HSE06 on r2SCAN geometries predicts that an O atom (bonded to 2 Ga and 1 Zn; 3.71 Å from the defect) at interstitial H (charge +1; as a hydroxyl; nearest metals Ga at 2.3 Å, Zn at 2.6 Å, Zn at 2.6 Å, Ga at 3.0 Å and Zn at 3.3 Å) in amorphous gallium-zinc oxide (2:1 Ga:Zn) (remark: such values missed their lab check; a learned potential made the glass) has a quadrupole coupling C_Q of ¹⁷O of 4.65 MHz.
DD-r2SCAN gives a pair made of an interstitial H atom and S substituting for O in beta-gallium oxide (on the O site with 3 Ga neighbours at a mean 1.91 Å, net spin 1 μB at charge +2 and 0 μB at charge +1) (remark: one charge is never the lowest (negative U); the pair isn't bound at some charges) a mass-weighted displacement ΔQ between the charge states (+2/+1) of 2.94 amu^½ Å and a largest displacement of an atom between the charge states (+2/+1) of 0.24 Å.
PBEsol on HSE06 geometries predicts that an N vacancy (charge -1; 4.0 Å into the Al0.25Ga0.75N from the interface at the Ga face (0001) of Al0.25Ga0.75N; nearest its centre are Al at 1.8 Å, Ga at 1.8 Å and Ga at 1.9 Å) in a stack of Al₂O₃/Al₀.₂₅Ga₀.₇₅N(0001) interface (remark: atoms' shifts narrowly missed their lab check; one small model of the interface; the glass has partly ordered) has an initial-state Al 2p binding-energy shift caused by the defect (one atom 1.8 Å from the defect's centre) of 0.07 eV, an initial-state Ga 2p binding-energy shift caused by the defect (one atom 1.8 Å from the defect's centre) of -0.52 eV, an initial-state Ga 2p binding-energy shift caused by the defect (one atom 1.9 Å from the defect's centre) of -0.68 eV, an initial-state Al 2p binding-energy shift caused by the defect (one atom 1.9 Å from the defect's centre) of -0.05 eV, an initial-state N 1s binding-energy shift caused by the defect (mean over 2 atoms 3.0 Å from the defect's centre) of -0.08 eV and an initial-state N 1s binding-energy shift caused by the defect (one atom 3.1 Å from the defect's centre, the lower in value of 2 sorts there) of -0.43 eV.
r2SCAN+rVV10 gives the etch step (*O)3Si(OH) + H2O(g) + H2O(g) → (*O)2Si(OH)2 + *OH + H2O(g) (H2O breaking the Si-O back bond, with a second H2O as the proton's relay) on α-quartz SiO₂(10-10) with 7.6 vicinal silanols per nm² (1.31 nm² cell) (remark: this method missed its lab check on barriers; a lower path may exist) an activation barrier (from the adsorbed state) of 2.34 eV, a transition-state energy (relative to the separated reactants) of 1.01 eV and a reverse barrier (from the adsorbed products) of 0.15 eV.
LAK ΔSCF on r2SCAN geometries gives an O atom (of a hydroxyl; neighbours Zn at 2.05 Å (which has 4 O), Zn at 2.13 Å (4 O), In at 2.29 Å (6 O); H at 0.967 Å; 0.97 Å from the defect) at interstitial H (charge -1; as a hydroxyl; nearest metals Zn at 2.5 Å, Zn at 2.6 Å, In at 2.8 Å, Ga at 3.0 Å and In at 3.2 Å) in amorphous In-Ga-Zn-O (In:Ga:Zn = 2:1:3) (remark: a learned potential made the glass; it may ionize in a larger cell; metals trap two of the electrons, and in HSE06 such forms are almost never as stable as charge +1; includes a lasting rearrangement of the glass; without the cell's charged background, about 0.2 eV higher per unit of positive charge) a core-level O 1s binding-energy shift (relative to its element's mean in the defect-free film) of 1.78 eV.
rev-vdW-DF2 predicts that the reaction Ni(CH2CHCH2)Cp(g) + 3 H2(g) → Ni(s) + 4 C2H4(g) (remark: this method missed its lab check, putting depositions too far uphill) has an electronic reaction energy of -0.39 eV, a reaction free energy with each gas at 1 bar (200 °C) of -0.50 eV, a reaction free energy with each gas at 1 bar (300 °C) of -0.60 eV and a reaction free energy with each gas at 1 bar (400 °C) of -0.69 eV.
HISS gives C substituting for O, with F added, near the a-SiO₂/a-InGaZnO₄ interface (5.4 Å into the amorphous InGaZnO4 from interface 1) (remark: one site in one model; includes a wider rearrangement of the stack; a lower state of another sort isn't counted; an unsure charge correction; not checked against measurements) a passivation reaction energy (negative if exothermic) exchanging atoms with F2 molecules (Fermi level at mid-gap of amorphous InGaZnO4) of -4.34 eV and a passivation reaction energy (negative if exothermic) from HF, releasing 1/2 H2 (Fermi level at mid-gap of amorphous InGaZnO4) of -1.30 eV.
r2SCAN+rVV10//rev-vdW-DF2 predicts that CO-precovered Mo(110) (10.7 CO per nm²) with adsorbed MoO₂F₂ (1.12 nm² cell) (remark: the same calculation in rev-vdW-DF2 missed its lab check on clean surfaces) has an adsorption energy (negative if bound) of -3.19 eV.
optB88-vdW//rev-vdW-DF2 gives the reaction Ru(acac)(CO)2* → Ru(CO)2* + acac* on Al/Ru-terminated RuAl(110) (acac: acetylacetonate) (remark: the same calculation in rev-vdW-DF2 missed its lab check; DFT didn't follow the whole path) an activation barrier from the adsorbed reactant of 0.89 eV.
r2SCAN gives Ag substituting for Nb in cubic NbC (niobium carbide) (Fm-3m) a Bader charge of Ag of 0.49 e, a magnetic moment of Ag of 0 μB, a relaxation volume of 3.1 Å³ and a shortest Ag-C distance of 2.34 Å.
r2SCAN-D4//ωB97X-D3(BJ) predicts that the reactant complex (RC) of the protolysis Rh(NH₂)Cl₂(g) + NH₃(g) → Rh(NH₂)₂Cl(g) + HCl(g) (triplet) (remark: not checked against measurements) has an enthalpy at 298 K relative to the separated reactants of -157.4 kJ/mol.
HSE06 gives Sn on Hf's site next to interstitial Cu in monoclinic HfO2 (P21/c) (charge 0, spin 1/2, about C1 symmetry, nucleus: O with 1 Sn at 2.15 Å and 3 Hf at 2.15 to 2.23 Å, 2.15 Å from the atom with the most spin) (remark: this charge is never the stable one) an isotropic ¹⁷O hyperfine coupling a of -43.6 MHz, an axial ¹⁷O hyperfine coupling b (A∥ = a + 2b) of -8.17 MHz, a quadrupole coupling eQVzz/h of ¹⁷O of -1.50 MHz, a field-gradient asymmetry η of 0.46, a net spin on the atom (in its Voronoi cell) of 0.057 electrons and a net s spin on the atom (in its PAW sphere) of 0.005 electrons.
r2SCAN+rVV10 gives Ta(NtBu)(NEt2)3 adsorbed on a free monolayer of WS2 (coverage 0.72 per nm², intact) a net Bader charge on the adsorbate of 0.01 e and a vacuum level shift on adsorption of -0.24 eV.
PBE0-D3(BJ)//ωB97X-D3(BJ) predicts that the gas-phase reaction HfCp2Cl2 + Si(NH2)4 → Hf(NH2)Cp2Cl + SiCl(NH2)3 (second reactant: a molecular model of an amino group; surface modeled: silicon nitride) (remark: not checked against measurements; part of the path wasn't followed, so the barrier may be higher) has an activation enthalpy at 298 K (from separated reactants, singlet path) of 83.1 kJ/mol.
r2SCAN gives a pair made of O substituting for N and B on the N site in h-boron nitride (P6₃/mmc) (at the measured lattice, charge +1, atom: N with 3 B at 1.41 to 1.47 Å, 2.5 Å from the defect) a Bader charge of N (ground state) of -2.21 e and a change in the Bader charge of N (from the perfect crystal) of 0.01 e.
HSE06+D3(BJ)//r2SCAN+rVV10 predicts that a 4-atom Ru cluster on β-Si3N4(10-10) with 4.5 NH2 and 4.5 NH per nm² (unreacted with the surface) (remark: the same calculation in r2SCAN+rVV10 missed its lab check; may include a change of the surface itself; an atom lies within the surface; a lower flat form between the capping groups may have been missed; rests on an intact structure that is metastable against reacting with the surface) has an energy of the heaped or upright form less the flat-lying form of -0.51 eV.
rev-vdW-DF2 predicts that the surface reaction CH₃NC(CH₃)NCH* + O* ⟶ CH₃NC(CH₃)NC* + OH* on the Co(0001) slab (remark: this method missed its lab check) has an activation barrier from the separately adsorbed reactants of 1.30 eV.
HISS predicts that a pair made of an interstitial Ni atom and N on a lattice site in Si (silicon) (net spin 0 μB at charge +1 and 1 μB at charge 0, in a metastable form at charge 0) (remark: a lower electronic state was found; such values missed their lab check) has a vertical emission energy if radiative (electron capture at charge +1) of 0.58 eV, a vertical photoionization energy (electron release from charge 0) of 1.36 eV, a vertical emission energy if radiative (hole capture at charge 0) of 0.06 eV and a vertical photoionization energy (hole release from charge +1) of 0.84 eV.
rev-vdW-DF2 predicts that an ordered monolayer of the thiol C18H38S (R-SH → RS* + ½ H2, R = octadecyl) on bare CoSi2(111), ending in a Si-Co-Si trilayer (4.1 molecules per nm², 2 per cell) (remark: this kind of calculation missed its lab check) has a monolayer thickness (from the uncoated surface's top atom to the molecules', not counting H) of 18.4 Å.
HSE06 predicts that O-deficient site (V_O) with 2 H added, close to the a-HfO₂/a-InGa₃Zn₂O₈ interface (0.7 Å into the amorphous InGa3Zn2O8 from interface 1) (remark: one site in one model) has a net spin moment (charge state 0) of 0.00 μB.
binary-encounter-Bethe (BEB) theory on G0W0 levels//ωB97X-D3(BJ) predicts that gaseous RuCl2(OH) (name: dichloro(hydroxo)ruthenium) (remark: not checked against measurements; a ground state's spin is unsure) has a total electron-impact ionization cross section at 70 eV of 14.2 Å², a total electron-impact ionization cross section at 100 eV of 14.0 Å², a total electron-impact ionization cross section at 200 eV of 11.2 Å², a total electron-impact ionization cross section at 500 eV of 6.68 Å² and a total electron-impact ionization cross section at 1000 eV of 4.07 Å².
PBEsol (partly with r2SCAN force constants) + T-matrix and Boltzmann transport predicts that interstitial Pt in 3C-SiC (F-43m) (charge +2, no free-carrier scattering) (remark: the same calculation in r2SCAN missed its lab check on dopants that give free carriers; the defect's scattering is probably a little low; may not be converged in the phonon mesh; from a small supercell, whose images affect the defect strongly) has a lattice thermal conductivity at 300 K (1e17 defects/cm³) of 478 W/(m K), a lattice thermal conductivity at 300 K (1e18 defects/cm³) of 447 W/(m K), a lattice thermal conductivity at 300 K (1e19 defects/cm³) of 319 W/(m K) and a lattice thermal conductivity at 300 K (1e20 defects/cm³) of 119 W/(m K).
HSE06 on r2SCAN geometries gives an O atom (bonded to 1 In and 2 Ga at 1.85 to 2.06 Å) in amorphous In-Ga-Zn oxide (In:Ga:Zn = 1:2:1) (defect-free, quenched sample 6) (remark: such values missed their lab check; a learned potential made the glass) a quadrupole coupling C_Q of ¹⁷O of 6.10 MHz.
PBEsol on HSE06 geometries predicts that a pair made of In substituting for Ga and Fe substituting for Ga in GaN (gallium nitride) (charge +1, spin 2, about Cs symmetry, nucleus: Ga with 4 N at 1.93 to 1.96 Å, 3.24 Å from the atom with the most spin, mean of 2 alike) has a quadrupole coupling eQVzz/h of ⁶⁹Ga of 11.3 MHz and a net spin on the atom (in its Voronoi cell) of 0.017 electrons.
rev-vdW-DF2 with spin-orbit coupling gives a bilayer of GaSe-type Ga2SeTe (Te-Ga-Ga-Se from the bottom) on ZrSe2 in AbC AccA stacking (sites lettered from the bottom, anions in capitals, strained to a common lattice) (remark: not checked against measurements; rough, as the gap is nearly or fully closed) a valence band maximum relative to the vacuum above (at Γ) of -5.002 eV, a share of the valence band maximum on layer 1 from the bottom of 1 %, a share of the valence band maximum on layer 2 from the bottom of 99 %, a conduction band minimum relative to the vacuum above (at M) of -5.291 eV, a share of the conduction band minimum on layer 1 from the bottom of 99 % and a share of the conduction band minimum on layer 2 from the bottom of 1 %.
LAK on r2SCAN+rVV10 geometries gives N-doped 2H-MoS₂ (P63/mmc) with 2.08% of S sites substituted (7.7×10²⁰ cm⁻³) (bulk layered crystal, periodic array of neutral dopants, at the undoped r2SCAN+rVV10 lattice, no spin-orbit coupling) (remark: not checked against measurements) a Fermi level below the valence band edge of 0.314 eV and a Fermi level below the conduction band edge of 1.287 eV.
ωB97M-V/SMD//B3LYP-D4 predicts that H₃PO₄-mediated Si–O bond scission in the SiO₂ model cluster Si(OH)₂F-OSiH₃ in water (6 further explicit waters, etchant at 1 mol/L, an alternative to the lowest path found, associative path) (remark: this method missed its lab check) has a Gibbs energy barrier at 25 °C (largest rise from the reactants or any minimum reached first) of 66.2 kJ/mol.
r2SCAN predicts that a pair made of Sc substituting for Zr and Nb substituting for Zr in monoclinic zirconia (P2₁/c) (charge 0) has a Bader charge of O (one atom 2.9 Å from the defect's centre, the higher in value of 2 sorts there) of -1.29 e, a Bader charge of O (one atom 3.0 Å from the defect's centre) of -1.33 e, a Bader charge of Zr (one atom 3.2 Å from the defect's centre) of 2.66 e, a Bader charge of O (one atom 3.2 Å from the defect's centre) of -1.31 e, a Bader charge of O (one atom 3.6 Å from the defect's centre) of -1.31 e and a Bader charge of O (one atom 3.8 Å from the defect's centre) of -1.35 e.
r2SCAN predicts that B3 (zinc blende) Al₀.₆₇Sc₀.₃₃N substitutionally doped with 8.33 cation% Hf and 8.33 anion% C (stress-free, one quasi-random Al28Sc16Hf4C4N44 cell) (remark: not checked against measurements) has an energy relative to the wurtzite phase of 143.8 meV per formula unit.
LAK on r2SCAN geometries gives an O atom (bonded to 3 In; to 4 In without the defect; 2.68 Å from the defect) at an O vacancy (charge 0; the missing O was bonded to 4 In; nearest metals In at 1.7 Å, In at 2.2 Å, In at 2.4 Å, In at 2.8 Å and In at 3.3 Å) in amorphous In-Ga oxide (In:Ga = 3:1) (remark: such values missed their lab check; a learned potential made the glass; it may ionize in a larger cell) a quadrupole coupling C_Q of ¹⁷O of 2.86 MHz.
ωB97X-D3(BJ) gives the gas-phase reaction of MoI₄ with H₂O giving the oxidative-addition product MoH(OH)I₄ a reaction entropy at 298 K and 1 bar of -145.3 J/(mol K) and a zero-point contribution to the reaction enthalpy of 4.3 kJ/mol.
harmonic transition-state theory on optB88-vdW//rev-vdW-DF2 gives the reaction Ni(CH2CHCH)(Cp)* → Ni(Cp)* + CH2CHCH* on Ni/Si-terminated NiSi(010) (axes b < a < c) (remark: the same calculation in rev-vdW-DF2 missed its lab check on barriers) a log10 of the backward rate constant in s⁻¹ (300 °C, per site at unit coverages) of 1.2.